Simulation summary

Task: estimate the rev-vdW-DF2//r2SCAN+rVV10 result for the reaction Mo(cht)(CO)3 → Mo(cht)(CO)2* + CO* (Mo(cht)(CO)3 = tricarbonyl(cycloheptatriene)molybdenum) at a full inhibitor layer of acetylacetone (enol) (bound by Hacac → C5H7O2* + ½ H2; 3.4 per nm²) on clean TiN (100) facet (1.78 nm² surface unit cell) (remark: not checked against measurements; from a constrained structure, not a true saddle).
Answer: E_TS relative to the separated reactants 4.07 eV and ΔE_TS = E_TS(with inhibitor) − E_TS(without inhibitor), best site on each surface 4.66 eV

Q: What does HSE06-D3(BJ)//r2SCAN+rVV10 give for the reaction [C4H9S]* + Ru(tmm)(CO)3 → [C4H9S]Ru(tmm)(CO)2* + CO (Ru(tmm)(CO)3 = tricarbonyl(trimethylenemethane)ruthenium) at a full inhibitor layer of butanethiol (bound by BuSH → C4H9S* + H*; 0.8 per nm²) on bare amorphous HfO2 (1.19 nm² cell) (remark: not checked against measurements; an unconfirmed saddle; one patch of a glass that a learned potential made)?
A: The E_TS relative to the separated reactants is 0.56 eV and the activation energy from the adsorbed state is 1.78 eV.

Q: What does rev-vdW-DF2//r2SCAN+rVV10 give for the reaction [C5H4N]* + HfCp2Me2 → Me* + [C5H4N]Hf(C5H5)2Me* (HfCp2Me2 = bis(cyclopentadienyl)dimethylhafnium) at a full inhibitor layer of pyridine (bound by pyridine → C5H4N* + ½ H2; 4.7 per nm²), less one molecule per cell, on bare Cu(111) surface (1.48 nm² surface unit cell) (remark: not checked against measurements; an unconfirmed saddle)?
A: The E_TS relative to the separated reactants is 2.01 eV and the activation energy from the adsorbed state is 2.60 eV.

Q: What does RPBE//r2SCAN+rVV10 give for the reaction Ru(EtCp)2 → C14H17Ru* + H* (by C-H scission; Ru(EtCp)2 = bis(ethylcyclopentadienyl)ruthenium) on bare Ru(10-10) surface (0.92 nm² surface unit cell) (remark: r2SCAN+rVV10 missed its lab check on barriers; crowded by its periodic images; its electronic state is in doubt; r2SCAN+rVV10's magnetism here may be an artefact)?
A: The E_TS relative to the separated reactants is 0.09 eV.

Q: What does HSE06-D3(BJ)//r2SCAN+rVV10 give for the reaction O-H* + HfCl4 → O-HfCl3* + HCl at a full inhibitor layer of butylphosphonic acid (bound by BuPO3H2 → PC4H10O3* + H*; 2.8 per nm²), less one molecule per cell, on OH-covered wurtzite CoO(0001) (5.7 bridging OH/nm²) as a model for the native oxide on Co (1.40 nm² surface unit cell) (remark: not checked against measurements; from a constrained structure, not a true saddle)?
A: The E_TS relative to the separated reactants is -1.47 eV, the activation energy from the adsorbed state is 1.80 eV and the ΔE_TS = E_TS(with inhibitor) − E_TS(without inhibitor), best site on each surface is 1.23 eV.

Task: estimate the optB88-vdW//r2SCAN+rVV10 result for the reaction Ru(tmm)(CO)3 → Ru(tmm)(CO)2* + CO (Ru(tmm)(CO)3 = tricarbonyl(trimethylenemethane)ruthenium) at a full inhibitor layer of phenylphosphonic acid (bound by PhPO3H2 + OH* → PC6H6O3* + H2O; 3.4 per nm²), less one molecule per cell, on a-SiO2 slab with 4.1 surface OH per nm² (1.45 nm² surface unit cell) (remark: not checked against measurements; a higher saddle may lie on the way; from a constrained structure, not a true saddle; one patch of a glass that a learned potential made; the constraint may raise the top; the slab has a lower form).
Answer: E_TS relative to the separated reactants 2.28 eV, activation energy from the adsorbed state 3.33 eV and ΔE_TS = E_TS(with inhibitor) − E_TS(without inhibitor), best site on each surface 1.58 eV

Task: estimate the rev-vdW-DF2//r2SCAN+rVV10 result for the reaction Hf(NMe2)4 → C8H23HfN4* + H* (by C-H scission; Hf(NMe2)4 = tetrakis(dimethylamido)hafnium) at a full inhibitor layer of FC6H4NH2 (bound by FC6H4NH2 → C6H5NF* + ½ H2; 2.7 per nm²), less one molecule per cell, on bare W(110) (1.48 nm² cell) (remark: not checked against measurements).
Answer: E_TS relative to the separated reactants -0.65 eV, activation energy from the adsorbed state 0.23 eV, ΔE_TS = E_TS(with inhibitor) − E_TS(without inhibitor), best site on each surface 2.39 eV and reaction energy to the adsorbed products, relative to the separated reactants -1.51 eV

Task: estimate the rev-vdW-DF2//r2SCAN+rVV10 result for the reaction Si(OH)(OtBu)3 → Si(OH)(OtBu)2* + OtBu* (Si(OH)(OtBu)3 = tris(tert-butoxy)(hydroxy)silane) at a full inhibitor layer of butanethiol (bound by BuSH → C4H9S* + ½ H2; 5.9 per nm²), less one molecule per cell, on bare Mo(110) surface (1.54 nm² surface unit cell) (remark: not checked against measurements; a structure isn't fully relaxed; a surface atom is drawn up, over an unknown barrier; from a constrained structure, not a true saddle; the inhibitors move aside, over an unknown barrier).
Answer: E_TS relative to the separated reactants 7.99 eV, activation energy from the adsorbed state 8.68 eV and ΔE_TS = E_TS(with inhibitor) − E_TS(without inhibitor), best site on each surface 9.39 eV